{"formula": "Ta2N", "sg": "P-31m, #162", "case": "Cd(N) defect, lowest-energy inequivalent site", "xc": "RPBE on r2SCAN geometries", "remark": "not checked against measurements", "E_sol(Cd) vs. bulk Cd and N2 [eV]": 9.59}
{"formula": "Ni", "sg": "Fm-3m", "case": "B trapped at a vacancy, ferromagnetic, B next to 8 Ni, including the vacancy's formation, B taken from B2H6 with release of H2", "xc": "r2SCAN on rescaled RPBE geometries", "remark": "not checked against measurements; this functional tends to overestimate metals' moments", "solution energy without ZPE correction [eV]": 1.10, "heat of solution with the ZPE correction calculated in RPBE [eV]": 0.70}
{"formula": "interstitial Ag atom in a-SiOₓ (x = 1.5)", "case": "q = 0, average of the lowest-energy sites of the cells", "xc": "PBEsol on r2SCAN geometries", "remark": "not checked against measurements; the glass is a bond-switching model; charge or spin leaves the guest in some cells", "heat of solution relative to bulk Ag [eV]": 2.29, "dissolution energy with respect to a free Ag atom [eV]": -0.80}
{"formula": "vitreous TiSi2O6", "case": "one Ne atom, lowest-energy interstitial site of one cell, centre 3.03 Å from the nearest pristine host atom, shortest contact with the host Ne···O 3.03 Å", "xc": "PBE0-D3(BJ) on r2SCAN+rVV10 geometries", "remark": "not checked against measurements; a learned potential made the glass", "gas insertion energy E_ins (w.r.t. the free gas, negative for binding) [eV]": -0.10}
{"formula": "an extra Fe atom in amorphous Si3N4", "case": "charge 0, mean over cells' lowest sites", "xc": "DFT (r2SCAN)", "remark": "not checked against measurements; a learned potential made the glass; the guest binds to a flaw of the glass in some cells; charge or spin leaves the guest in some cells; an electronic state is unsure", "heat of solution relative to bulk Fe [eV]": 1.40, "dissolution energy with respect to a free Fe atom [eV]": -3.23}
{"formula": "V2AlC", "sg": "P63/mmc", "case": "interstitial Ir", "xc": "PBEsol on r2SCAN geometries", "remark": "not checked against measurements", "dissolution energy of Ir, referenced to bulk Ir [eV]": 2.48}
{"formula": "AuAl2", "sg": "Fm-3m, #225", "case": "Zr(Al) defect", "xc": "RPBE on r2SCAN geometries", "remark": "not checked against measurements", "Zr impurity formation energy, referenced to bulk Zr and bulk Al [eV]": 0.61}
{"formula": "RhAl", "sg": "Pm-3m", "case": "V on Al's site, rich limits set by the pure elements or spontaneous vacancies, ignoring other compounds", "xc": "PBEsol on r2SCAN geometries", "remark": "not checked against measurements", "V impurity formation energy in the Rh-rich limit, referenced to bulk V [eV]": -0.17, "V impurity formation energy in the Al-rich limit, referenced to bulk V [eV]": 1.77}
{"formula": "Ta", "sg": "P4_2/mnm, #136", "case": "C trapped at a vacancy, the lowest of the inequivalent Ta sites, C next to 7 Ta, host Ta displaced off the lattice sites, including the vacancy's formation, C taken from diamond", "xc": "DFT (r2SCAN)", "remark": "not checked against measurements", "solution energy without ZPE correction [eV]": 1.99}
{"formula": "Al", "sg": "Fm-3m, #225", "case": "Ga(Al) defect", "xc": "RPBE on r2SCAN geometries", "remark": "not checked against measurements", "dissolution energy of Ga, referenced to bulk Ga [eV]": 0.15}
{"formula": "IrO2", "sg": "P42/mnm", "case": "interstitial In", "xc": "PBEsol on r2SCAN geometries", "remark": "not checked against measurements", "dissolution energy of In, referenced to bulk In [eV]": 4.73}
{"formula": "CoSi", "sg": "P213", "case": "Cl trapped at a vacancy of Si, Cl next to 7 Co and 3 Si, including the vacancy's formation, Cl taken from HCl with release of H2, removed Si referred to the pure element", "xc": "r2SCAN+rVV10 on rescaled r2SCAN geometries", "remark": "not checked against measurements", "solution energy without ZPE correction [eV]": 5.58, "energy of solution corrected for zero-point vibrations using r2SCAN frequencies [eV]": 5.58}